Compound	Space group	Case	Theory	Remark	Result
GeSi₂	Pm, monoclinic	B on the Si site (B_Si) (site 4 of 8), site fraction 1/16	r2SCAN meta-GGA	doubtful	substitutional energy 0.96 eV
Ti-Fe compound Ti₄Fe	I4/m, tetragonal	(110) slab, 15.0 Å thick	DFT-LDA	-	work function 3.71 eV
niobium molybdenum nitride NbMoN₂	Pmma, orthorhombic	-	r2SCAN+D3(BJ)	-	average DOS within approximately ±0.4 eV of the Fermi level 0.416 states/eV per atom
Y-Sc-Ga compound YScGa	P4/nmm, tetragonal	-	SOGGA	-	average DOS within approximately ±0.2 eV of the Fermi level 1.534 states/eV per atom
PtTe2	P-3m1	Ca substituting for Pt, 1 in 18	HSE06 hybrid DFT	-	average DOS within approximately ±0.4 eV of the Fermi level 0.223 states/eV per atom
(110)-oriented Ga₂SiSe surface	I4̄2d, tetragonal	4.0 Å thick	HISS	-	calculated bandgap energy 2.16 eV
(100)-oriented ordered Ga₀.₈Al₀.₂Sb surface	I4̄m2, tetragonal	4.3 Å thick	HSE06 hybrid DFT	-	electron affinity (EA) 3.76 eV
KNa₃OBr₂	Immm, orthorhombic	-	MACE-MPA-0 (machine-learned potential)	-	cell volume per atom 25.7 Å3/atom
ordered Hf₀.₅ZrTi₀.₅CN	C2/m, monoclinic	-	SOGGA	doubtful: it includes the strain energy of another functional's geometry	E_mix (ref. HfTi₃C₂N₂ and HfZr₃C₂N₂, both R3̄m) 36.08 meV per atom
Zr3TiRh4	P4/mmm	(110) surface, 11.0 Å film	HSE06 hybrid DFT	doubtful: it includes the strain energy of another functional's geometry	specific surface energy 1.58 J/m2
Ca-In-Ga compound Ca₃InGa	-	(001) thin film, thickness ≈ 8 Å, indexed as {110} in the underlying tetragonal cell, Li substituted for the outermost Ca	DFT (PBEsol)	-	average nearest-neighbor distance 2.873 angstrom; thickness t measured between outermost atomic centres 5.410 angstrom; d_NN between a substituted site and the rest of the film 2.653 angstrom
silver indium tin antimonide Ag₁₀In₃SnSb₂	Pm, monoclinic	-	r2SCAN meta-GGA	-	average DOS within approximately ±0.4 eV of the Fermi level 0.300 states/eV per atom
ordered In₀.₅Al₀.₅As₀.₅Sb₀.₅	P3m1, trigonal	Si on the As site (Si_As) (next to 1 Al and 3 In), site fraction 1/8	DFT-LDA	-	calculated electronic gap between occupied and empty levels 0.000 eV
Sr-Ga-Bi compound SrGaBi	Pnma, orthorhombic	(100) slab, 12.5 Å thick	vdW-DF3-opt1	-	calculated bandgap energy 0.00 eV
yttrium aluminum oxide Y₃AlO₆	Cmc2₁, orthorhombic	-	HSE06 hybrid DFT	-	calculated largest energy gap near the Fermi level 6.105 eV; calculated electronic gap between occupied and empty levels 6.105 eV
calcium magnesium telluride Ca₄MgTe₅	R3̄m, rhombohedral	(112̄0) slab, 4.4 Å thick	DFT (PBEsol)	-	calculated minimum vertical band gap 2.198 eV